Simulation summary

FePt2Ni (I-4m2) by PBEsol => V/N 13.2 Å³ per atom
Ti3Ta2Ru4Co(110) slab (P4mm), 8.6 Å thick layer by PET-OMat-S (machine-learned potential) => surface formation energy 2.17 J/m2
PdCd (P4/mmm), neutral Pd vacancy, 32-atom cell, Pd-rich by PET-MAD-S 1.6 (machine-learned potential) => defect formation enthalpy ΔH_f 1.24 eV
spinel Mg2SiO4, cadmium atom occupying a silicon lattice site (Cd_Si), 12.5% Cd-doped by PBEsol => net magnetic moment of the simulation cell (spin only) 2 μ_B, highest spin magnetic moment among all atomic sites 0.266 μ_B
Al2TeSSe (Cc) by PBEsol => bulk elastic modulus 24 GPa
MgZr12Al3 (P4/mmm) by MS0 => DOS near E_F (about ±0.4 eV) 0.851 states/eV per atom
KAl2NbO6 (C2/c), neutral Nb vacancy, 40-atom cell, from the pure elements by PBEsol (remark: doubtful: the cell isn't fully relaxed) => defect formation enthalpy ΔH_f 15.85 eV
Zr4IrGa (I422) by HSE06 => DOS near E_F (about ±0.4 eV) 0.758 states/eV per atom
WRu5(10-10) slab (P-62m), 16.3 Å thick layer by r2SCAN+rVV10 => electron work function 4.54 eV
CsRbCd8P4Bi2 (C2/m) by r2SCAN => DOS near E_F (about ±0.4 eV) 0.105 states/eV per atom
Sr6Cu5AgZn6 (P-6) by r2SCAN+D3(BJ) => DOS near E_F (about ±0.4 eV) 0.559 states/eV per atom
HgZnSSe(010) slab (Pm), 14.1 Å thick layer by PBEsol => E_vac − E_CBM 4.60 eV
6H-SiC, cadmium atom occupying a silicon lattice site (Cd_Si) (site 3 of 3), substituted fraction x = 1/24 by r2SCAN => lattice parameter along the a axis 3.091 angstrom, c-axis lattice parameter 15.28 angstrom, ⟨d⟩ from the doped site to its 4 NNs 2.163 angstrom, ΔV_atom/V_atom 2.031 %
Mg3AgCu2(110) slab (P4/mmm), 6.6 Å thick layer by r2SCAN+SOC (remark: doubtful: it includes the strain energy of another functional's geometry) => surface formation energy 1.06 J/m2
Cs2TcBr6 (Fm-3m) by r2SCAN => E_form -1.31 eV atom⁻¹
In4PbGe3Te4 (Pm) by r2SCAN (remark: doubtful: it includes the strain energy of another functional's geometry) => E_form -0.26 eV atom⁻¹